Simulation summary

| Formula | Method | d(Ti_ads–N_surf), shortest [Å] | Shortest bond from adsorbate Ti to surface Ti [Å] | d(Cl_ads–Ti_surf), shortest [Å] | d(N_ads–Ti_surf), shortest [Å] | d_Ti–Cl of the adsorbed species [Å] | d_Ti–N of the adsorbed species [Å] |
|---|---|---|---|---|---|---|---|
| TiNCl on the mixed nitrogen/titanium-terminated TiN (100) surface | rev-vdW-DF2 | 1.93 | 2.74 | 2.69 | 1.84 | 2.39 | 1.78 |